Calculated properties

* amorphous In-Ga-Zn oxide (In:Ga:Zn = 3:1:1), O atom (bonded to 1 In and 2 Ga; 2.57 Å from the defect) at interstitial H (charge -1; as a hydroxyl; nearest metals Ga at 2.5 Å, In at 2.6 Å, In at 2.7 Å, Zn at 2.8 Å and In at 2.8 Å): HSE06 on r2SCAN geometries (remark: such values missed their lab check; a learned potential made the glass; it may ionize in a larger cell; metals trap two of the electrons, and in HSE06 such forms are almost never as stable as charge +1) quadrupole coupling C_Q of ¹⁷O 4.87 MHz
* Ir (Fm-3m), Cl randomly substituted for Ir, 2.9 per 100 lattice sites, atoms at rest, averaged over directions: r2SCAN + Kubo-Greenwood on PBEsol geometries residual resistivity 14.7 μΩ cm, residual resistivity per defect concentration 5.1 μΩ cm per % of sites
* Nb<sub>2</sub>O<sub>5</sub> (amorphous), reaction Nb-O + NH3 → Nb-NH2 + H-O of one molecule with one Nb-O bond, at one 1.86 Å bond picked for a low product, with the attacked Nb bonded to 5 O, and the leaving O to 2 Nb at an angle of 110° to the bond: transition-state theory on r2SCAN+rVV10 (remark: not checked against measurements; a learned potential made the glass; other bonds change too; the attacked bond doesn't fully break; no tunnelling or back reaction) log10 of the prefactor in s⁻¹ (including the zero-point term, 25 °C) 14.7, log10 of the prefactor in s⁻¹ (including the zero-point term, 400 °C) 13.4, log10 of the prefactor in s⁻¹ (including the zero-point term, 900 °C) 13.1
* reactant complex of the gas-phase oxidative addition Ru(C2H5)Cp(CO) + HF → RuH(C2H5)CpF(CO), singlet: r2SCAN-D4//ωB97X-D3(BJ) (remark: not checked against measurements) enthalpy at 298 K relative to the separated reactants -37.1 kJ/mol
* gaseous SiCpF3, name: (cyclopentadienyl)trifluorosilane: binary-encounter-Bethe (BEB) theory on Hartree-Fock orbitals with an ωB97M-V threshold (remark: this method missed its lab check) peak total electron-impact ionization cross section 14.7 Å²
* β-Si<sub>3</sub>N<sub>4</sub>(0001) covered with NH<sub>2</sub> (6.0 nm⁻²) and NH (6.0 nm⁻²), band of the antisymmetric Si-Cl stretch of Cl bonded to Si (one mode per cell) at the reacting site after the step N-H* + SiHCl3 → N-SiHCl2* + HCl, 1.5 nm² cell: DFT (PBEsol) (remark: not checked against measurements; the product may have lower forms; less sure, as it couples to atoms that were held; rough, from few k-points) infrared intensity (per cell, summed over both in-plane directions) 11 km/mol
* a-In<sub>2</sub>O<sub>3</sub>, O atom (bonded to 3 In; 2.83 Å from the defect) at an O vacancy holding one H (charge +1; as H on metal; the missing O was bonded to 4 In; nearest metals In at 2.1 Å, In at 2.1 Å, In at 2.4 Å, In at 2.5 Å and In at 3.5 Å): LAK on r2SCAN geometries (remark: such values missed their lab check; a learned potential made the glass) quadrupole coupling C_Q of ¹⁷O 4.40 MHz
* one HF molecule on free-standing graphene with a four-atom hole (one C and its three neighbours): rev-vdW-DF2 on r2SCAN+rVV10 geometries (remark: r2SCAN+rVV10 missed its lab check on the few such cases measured; assumes that the spin changes freely; partly strain, at r2SCAN+rVV10's lattice constant) barrier to pass through the sheet from its physisorption well 2.33 eV